1. TiTaRu2 [Fm-3m, no. 225], (110) face, 4.4 Å film: PBE work function φ 4.32 eV
2. HfTiO4 [I41/amd], (110) surface, 7.1 Å film: LDA electron affinity 4.66 eV
3. TiCu [P4/mmm], (110) surface, 7.4 Å film: LDA surface formation energy 2.11 J/m2
4. InAlPSb [R3m, no. 160], Ge_Sb defect, 25% Ge: r2SCAN+rVV10 DOS within ~0.4 eV of EF 0.129 states/eV per atom
5. LiAc4HgGe2 [R-3m, no. 166]: r2SCAN unit-cell parameter a 5.588 Å, length of lattice vector c 27.54 Å
6. LiAg [R-3m, no. 166]: PBE enthalpy of formation -0.16 eV per atom
7. Ge3N4 [I-43d, no. 220], B_Ge defect, 1 in 12: LDA (remark: doubtful: it includes the strain energy of another functional's geometry) energy of substitution 0.21 eV
8. B19 WIr [Pmma, no. 51], (001) face, 9.7 Å film: r2SCAN (remark: doubtful: it includes the strain energy of another functional's geometry) surface formation energy 2.70 J/m2
9. Hg2SSe [P3m1, no. 156], (11-20) face, 10.6 Å film: r2SCAN mean distance to the closest neighbouring atom 2.555 Å, distance between the top and bottom atomic planes of the slab 9.215 Å, shortest interatomic contact 2.451 Å
10. CoNi2Si6 [P-3m1, no. 164]: MS2 DOS within ~0.4 eV of EF 0.173 states/eV per atom
11. Nb6AlIn [Pm-3, no. 200]: PW91 volume 18.2 Å³/atom
12. FeCoNi [I4mm, no. 107], (100) face, 5.0 Å film: EAM (force field) surface formation energy 1.99 J/m2
13. AlSb [F-43m], (110) surface, 10.9 Å film: PBEsol calculated min. direct gap 1.143 eV [observed: bulk AlSb (zincblende, F-43m): smallest direct gap 2.22 eV (298 K, electroreflectance)]
14. Ti2CoAl3 [Pmm2, no. 25], neutral Vac_Al defect (site 2 of 6), 48-atom cell: PBEsol DOS within ~0.4 eV of EF 0.800 states/eV per atom, spin polarization near the Fermi level -0.65 %, net magnetic moment of the simulation cell (spin only) 2.832 μB, largest single-site spin moment (m_max) 0.904 μB
15. Ge2SiC [P3m1, no. 156], (11-20) face, 8.8 Å film: r2SCAN ionization potential 4.64 eV
16. Rb3AgCr2O8 [P-3m1]: PBE (remark: doubtful) average electron effective mass 7.67 m0
17. NaHg2 [P6/mmm, no. 191], (10-10) face, 4.5 Å film: revPBE calculated Eg 0.00 eV [observed: bulk NaHg2 (hexagonal, P6/mmm): band gap 0 eV (a metal, no gap)]
18. CoNiSi4 [R-3m, no. 166], neutral Si_Co defect, 24-atom cell: LDA DOS within ~0.4 eV of EF 0.257 states/eV per atom
19. Mg3CdZn2O6 [P3m1, no. 156]: LDA unit-cell parameter a 3.262 Å, length of lattice vector c 15.79 Å
20. Si2CGe [P3m1, no. 156], (11-20) face, 3.5 Å film: PBE electron affinity 4.45 eV
21. TiPtSiGe [Pmc21]: PBE (remark: without LO-TO splitting) highest phonon wavenumber at q = 0 (without LO–TO splitting) 373 cm-1
22. Pb3S2Se [I4/mmm, no. 139], Cl_S defect, 1 in 10: PBE calculated widest band gap in the vicinity of the Fermi level 0.408 eV, calculated HOMO-LUMO gap 0.000 eV
23. TiWC2 [R-3m, no. 166], (11-20) face, 7.6 Å film: r2SCAN+rVV10 work function φ 4.15 eV
24. TiNbGe4 [Amm2, no. 38], (010) face, 5.6 Å film: MACE-MPA-0 (machine-learned potential) surface formation energy 1.66 J/m2
25. Zn5S3Te2 [C2, no. 5]: HSE06@PBE calculated Eg 2.53 eV
26. PdNi4 [R-3m]: PBEsol enthalpy of formation 0.07 eV per atom
27. perovskite BaZrS3, (001) face, 3.5 Å film: PBE (remark: doubtful: it includes the strain energy of another functional's geometry) surface formation energy 0.83 J/m2
28. WSTe [P-6m2, no. 187]: rev-vdW-DF2 unit-cell parameter a 3.339 Å, length of lattice vector c 13.30 Å
29. zincblende HgSe [F-43m, no. 216], (110) face, 13.0 Å film: SCAN electron affinity 5.06 eV
30. Si3C2Ge [P3m1, no. 156], Bi_Ge defect, 1 in 4: r2SCAN (remark: doubtful: it includes the strain energy of another functional's geometry) energy of substitution 2.57 eV
31. Ga2NAs, (11-20)-oriented film, about 7 Å thick (on the ordered crystal's own axes): r2SCAN+rVV10 electron affinity 4.34 eV
32. Al2SeS [R3m, no. 160]: r2SCAN+D3(BJ) (remark: doubtful: it includes the strain energy of another functional's geometry) enthalpy of formation -0.92 eV per atom